| Crystal | Symmetry | Case | Functional | Remark | Result | observed |
|---|---|---|---|---|---|---|
| Ge2Si17 | No. 146 | - | hybrid DFT (HSE06) | - | computed electronic band gap E_g with SOC included 1.08 eV | - |
| AlP | No. 164 | - | hybrid DFT (HSE06) | - | computed direct band gap 2.40 eV | AlP (phase not stated): smallest direct gap = 3.62 eV (77 K) |
| Sc4GeSi2Te | No. 63 | - | r2SCAN+rVV10 | - | magnetic moment 0.00 μ_B/atom | - |
| Zr5Ti4N10 | P-1 | - | DFT (r2SCAN) | - | magnetic moment 0.00 μ_B/atom | - |
| TaUC2 | No. 194 | - | DFT (r2SCAN) | - | formation energy from the elements -0.56 eV atom⁻¹ | - |
| ordered In0.25Al0.75P | No. 186 | - | DFT (r2SCAN) | - | density 3.05 g/cc; formation energy ΔE_cp relative to the most competing phases 11 meV/atom; E_coh per atom 3.98 eV atom⁻¹ | - |
| SrO | Pm-3m | - | DFT (r2SCAN) | - | r2SCAN-calculated ε_inf 4.09 | SrO (Fm-3m): electronic permittivity = 3.3 (square of refractive index) |
| CoAsP | No. 14 | - | DFT (r2SCAN) | - | density 6.47 g/cc; formation energy ΔE_cp relative to the most competing phases -2 meV/atom; E_coh per atom 4.06 eV atom⁻¹ | - |
| CuSi2O5 | No. 55 | - | r2SCAN+U+rVV10 | the magnetic order is undecided | maximum atomic magnetic moment μ_max 0.76 μ_B; magnetisation μ_0M 0.13 T; energy gain of the FM state over the most stable alternative spin configuration 0.3 meV per magnetic atom | - |
| Ca2SrGeS4 | No. 144 | - | DFT (r2SCAN) | - | density 3.15 g/cc; formation energy ΔE_cp relative to the most competing phases 46 meV/atom; E_coh per atom 4.61 eV atom⁻¹ | - |
| Hf3O | P6322 | - | DFT (r2SCAN) | - | formation energy from the elements -1.45 eV atom⁻¹ | - |
| La4NiBi2 | I-42d | (100) surface, no spin | DFT-PBEsol | - | WF 3.26 eV | - |
| SnBa2S4 | No. 14 | - | DFT (r2SCAN) | - | magnetic moment 0.00 μ_B/atom | - |
| KZr2O3 | P63/mmc | (0001) surface | DFT (r2SCAN) | - | E_surf 0.13 J m⁻² | - |
| InZr2 | No. 194 | - | DFT (r2SCAN) | - | mean atomic volume 22.4 A^3/atom | - |
| Zn7Cd7CuGdTe8Se8 | No. 8 | - | r2SCAN+rVV10 | - | shear modulus 17 GPa; E 46 GPa | - |
| LaBaKSiO5 | No. 46 | - | DFT (r2SCAN) | - | mean atomic volume 15.6 A^3/atom | - |
| SnMg2I6(01-15) slab | No. 160 | - | r2SCAN+rVV10 | - | E_surf 0.15 J m⁻² | - |
| GaRu3Ge2 | No. 19 | - | DFT (r2SCAN) | - | mean atomic volume 14.1 A^3/atom | - |
| In31GdO48 | No. 148 | - | r2SCANh | the magnetic order is undecided | magnetic moment 0.09 μ_B/atom | - |
| CuYBaTe2Se | No. 63 | - | r2SCAN+rVV10 | - | magnetic moment 0.00 μ_B/atom | - |
| VO2F·H2O | P1 | - | r2SCAN+rVV10 | - | mean atomic volume 10.0 A^3/atom | - |
| Tm6Ni16Zn7 | Fm-3m | - | DFT (r2SCAN) | - | formation energy from the elements -0.42 eV atom⁻¹ | - |
| Hf5PdMg6Br36 | No. 150 | substitutional Li on the Mg site (Li_Mg) | the study of a defect (r2SCAN+rVV10, against HSE06's band edges, with one trapped carrier's self-interaction removed) | - | formation energy of the defect with the Fermi level at mid-gap, under growth conditions that favour it 0.86 eV | - |